amorphous ternary oxide containing gallium and zinc in a mole ratio of 1 to 2, Zn atom (bonded to 5 O; to 4 O without the defect; 3.77 Å from the defect) at interstitial H (charge -1; as H on metal; nearest metals Ga at 1.5 Å, Ga at 2.6 Å, Zn at 2.9 Å, Zn at 3.0 Å and Ga at 3.1 Å) | LAK on r2SCAN geometries (remark: such values missed their lab check; a learned potential made the glass; usually not the lowest form at this charge; includes a lasting rearrangement of the glass) | ⁶⁷Zn quadrupolar coupling constant C_Q -22.9 MHz
amorphous InGaZnO4 (cooled at 3 K/ps), Zn atom (bonded to 4 O; 3.87 Å from the defect) at interstitial H (charge -1; as a hydroxyl; nearest metals Ga at 2.4 Å, Zn at 2.4 Å, In at 2.5 Å, In at 2.8 Å and Ga at 3.3 Å) | LAK on r2SCAN geometries (remark: such values missed their lab check; a learned potential made the glass; it may ionize in a larger cell; metals trap two of the electrons, and in HSE06 such forms are almost never as stable as charge +1; includes a lasting rearrangement of the glass; the sign means little, as η is near 1) | ⁶⁷Zn quadrupolar coupling constant C_Q 24.2 MHz
amorphous ternary oxide containing gallium and zinc in a mole ratio of 1 to 1, Zn atom (bonded to 3 O and 1 H; to 3 O without the defect; 1.71 Å from the defect) at interstitial H (charge -1; as H on metal; nearest metals Zn at 1.7 Å, Zn at 1.7 Å, Zn at 2.8 Å, Zn at 3.1 Å and Ga at 3.2 Å) | HSE06 on r2SCAN geometries (remark: such values missed their lab check; a learned potential made the glass; usually not the lowest form at this charge) | ⁶⁷Zn quadrupolar coupling constant C_Q 32.7 MHz
amorphous 2:1:3 indium-gallium-zinc oxide, Zn atom (bonded to 4 O; 2.14 Å from the defect) at an O vacancy holding one H (charge +1; as H on metal; the missing O was bonded to 1 Ga and 2 Zn; nearest metals Ga at 1.8 Å, Zn at 1.9 Å, Zn at 2.1 Å, Zn at 2.9 Å and Ga at 3.3 Å) | LAK on r2SCAN geometries (remark: such values missed their lab check; a learned potential made the glass) | ⁶⁷Zn quadrupolar coupling constant C_Q 17.1 MHz